DFT results

## FeSnF4 (P-1)
r²SCAN+U results
absolute local spin moment on Fe including SOC: 3.43 Bohr magnetons